formula  symmetry  case  theory  remark  result  experiment
FeSe  -  sheet  DFT-LDA  doubtful  electronic density of states near the Fermi level (within about 0.2 eV) 0.695 states/eV per atom  -
Pt  Fm-3m  -  DFT (PBEsol)  -  electronic density of states near the Fermi level (within about 0.2 eV) 1.781 states/eV per atom; average Fermi velocity 4.320 10⁵ m/s; G_VRH 63.31 GPa; Hill Young's modulus E_H 176.8 GPa; elastic stiffness c11 350.8 GPa; elastic stiffness c12 251.8 GPa  shear modulus 61 GPa (fcc, commercial purity), Young's modulus 172 GPa (293 K), C11 347 GPa (fcc), C12 250.7 GPa (fcc, 298 K)
Hg  P6/mmm  -1.6% uniaxial strain along [0001]  PBE+D3  doubtful  electronic density of states near the Fermi level (within about 0.2 eV) 0.156 states/eV per atom  -
IrNi₃GeSi₃  Pm  (001) in-plane biaxial strain of +1.5%  optB86b-vdW  -  electronic density of states near the Fermi level (within about 0.2 eV) 0.289 states/eV per atom  -
SrAg₂ZrSn₂  R3m  +1.6% (0001) biaxial strain, out-of-plane dimension fixed  DFT (PBEsol)  -  electronic density of states near the Fermi level (within about 0.2 eV) 0.206 states/eV per atom; elastic strain energy 6.544 meV per atom; mean in-plane stress σ_∥ (positive = tensile) 2.542 GPa  -
AuInSTe  R3m  -  DFT (PBE)  -  electronic density of states near the Fermi level (within about 0.2 eV) 0.084 states/eV per atom  -
TiPtNi2Si4  Pm  at 10 GPa  DFT-LDA  doubtful: the average over energy may be far from the value at the Fermi level itself, and can even change the other way  electronic density of states near the Fermi level (within about 0.2 eV) 0.537 states/eV per atom  -
MnP-type PtGe  -  -3.6% (001) biaxial strain, out-of-plane dimension fixed  DFT (PBEsol)  -  electronic density of states near the Fermi level (within about 0.2 eV) 0.224 states/eV per atom; elastic strain energy 56.30 meV per atom; mean in-plane stress σ_∥ (positive = tensile) -16.80 GPa  -
Pb2BiNbO6  P4/mmm  on the lattice of Ba2BiNbO6  vdW-DF-C09  -  electronic density of states near the Fermi level (within about 0.2 eV) 0.159 states/eV per atom  -
Pd4Se  P-421c  +1.5% uniaxial strain along [001], other dimensions held  DFT (PBE)  -  electronic density of states near the Fermi level (within about 0.2 eV) 0.502 states/eV per atom; elastic strain energy 1.764 meV per atom; longitudinal stress in uniaxial tension (+) or compression (−) 2.342 GPa  -
In2HfTaSi2  P-3m1  -  PW91  -  electronic density of states near the Fermi level (within about 0.2 eV) 0.471 states/eV per atom  -
cubic perovskite SrFeO₃  Pm-3m  -  DFT (PBEsol)  -  electronic density of states near the Fermi level (within about 0.2 eV) 0.225 states/eV per atom; spin polarisation in the vicinity of the Fermi level -29.44 %; max. atomic spin moment m_s 2.780 μ_B  ordered moment 2.7 μB (cubic perovskite, for Fe, 77 K, stoichiometric, helical order)
Mn₆RuPdN₂  P4/mmm  (001) in-plane biaxial strain of +1.5%  DFT (PBE)  doubtful  electronic density of states near the Fermi level (within about 0.2 eV) 0.781 states/eV per atom; spin polarisation in the vicinity of the Fermi level 14.51 %; max. atomic spin moment m_s 2.866 μ_B; elastic strain energy 5.005 meV per atom; mean in-plane stress σ_∥ (positive = tensile) 4.229 GPa  -
PtNi₃  P2/m  pressurized to 12 GPa  DFT (PBEsol)  -  electronic density of states near the Fermi level (within about 0.2 eV) 1.432 states/eV per atom; average Fermi velocity 2.695 10⁵ m/s; spin polarisation in the vicinity of the Fermi level -47.56 %; max. atomic spin moment m_s 0.667 μ_B  -
AuCu3-type LaBi₃  -  -  PBE+D3  doubtful  electronic density of states near the Fermi level (within about 0.2 eV) 0.595 states/eV per atom; average Fermi velocity 7.270 10⁵ m/s  -
beta-NiZn  Pm-3m  -  DFT (PBEsol)  -  electronic density of states near the Fermi level (within about 0.2 eV) 0.581 states/eV per atom; average Fermi velocity 4.810 10⁵ m/s  -
PtCo3Ge4  Pm  -  DFT (PBE)  doubtful  electronic density of states near the Fermi level (within about 0.2 eV) 0.521 states/eV per atom  -
MgTaReZn  F-43m  -  DFT (PBE)  -  electronic density of states near the Fermi level (within about 0.2 eV) 0.489 states/eV per atom; average Fermi velocity 5.612 10⁵ m/s  -
Ba₆ZrSnO₂  P4/mmm  +3% uniaxial deformation along [001]  DFT (r2SCAN)  -  electronic density of states near the Fermi level (within about 0.2 eV) 1.152 states/eV per atom  -
Li₂FeTe₂  P-4m2  -  WC  not the ground state  electronic density of states near the Fermi level (within about 0.2 eV) 0.982 states/eV per atom; spin polarisation in the vicinity of the Fermi level -96.63 %; max. atomic spin moment m_s 3.304 μ_B  -
WTi₃Si₂Ge₂  Pmm2  -  DFT (r2SCAN)  -  electronic density of states near the Fermi level (within about 0.2 eV) 0.445 states/eV per atom  -
GaAlNAs  P3m1  -  RPBE  -  electronic density of states near the Fermi level (within about 0.2 eV) 0.099 states/eV per atom  -
Te  C2/m  -  DFT (PBEsol)  doubtful: the k-mesh, or the interpolation on it, may be too coarse  electronic density of states near the Fermi level (within about 0.2 eV) 0.363 states/eV per atom  -
rock-salt NiO  -  (001) in-plane biaxial strain of +0.75%  LDA (VWN)  not the ground state  electronic density of states near the Fermi level (within about 0.2 eV) 0.963 states/eV per atom; average Fermi velocity 4.084 10⁵ m/s; max. atomic spin moment m_s 0.000 μ_B  unstrained NiO (Fm-3m): ordered moment 1.77 μB (for Ni)
HfV₂MoN₄  P2/m  -2.4% (001) biaxial strain, out-of-plane dimension fixed  DFT-LDA  -  electronic density of states near the Fermi level (within about 0.2 eV) 0.347 states/eV per atom  -
In₃PSb₂  I4/mmm  -  r2SCAN+rVV10  -  electronic density of states near the Fermi level (within about 0.2 eV) 0.566 states/eV per atom  -
BaSn₂PAs  P4mm  constrained to the BaZn₂PAs lattice  BLYP  -  electronic density of states near the Fermi level (within about 0.2 eV) 0.805 states/eV per atom  -
6R-TaSe2  R3m  started as R3m (form 2)  r2SCAN+rVV10  -  electronic density of states near the Fermi level (within about 0.2 eV) 0.568 states/eV per atom  -
CuCoAl2  Fm-3m  -  DFT (PBEsol)  -  electronic density of states near the Fermi level (within about 0.2 eV) 0.514 states/eV per atom; average Fermi velocity 5.564 10⁵ m/s  -
VZrSe₄  -  atomically thin sheet, biaxial strain ε_∥ = +1.2%  revPBE  -  electronic density of states near the Fermi level (within about 0.2 eV) 0.597 states/eV per atom; spin polarisation in the vicinity of the Fermi level 84.47 %; max. atomic spin moment m_s 1.517 μ_B; elastic strain energy 2.788 meV per atom; mean in-plane 2D stress (positive = tensile) 0.824 N/m  -
TiNbGe₂Si₂  C2  +1.6% (100) biaxial strain, out-of-plane dimension fixed  DFT (PBE)  -  electronic density of states near the Fermi level (within about 0.2 eV) 0.319 states/eV per atom; elastic strain energy 8.124 meV per atom; mean in-plane stress σ_∥ (positive = tensile) 5.242 GPa  -
NdS  Fm-3m  -  DFT (PBEsol)  -  electronic density of states near the Fermi level (within about 0.2 eV) 1.614 states/eV per atom; average Fermi velocity 1.631 10⁵ m/s; spin polarisation in the vicinity of the Fermi level 83.94 %; max. atomic spin moment m_s 3.665 μ_B  -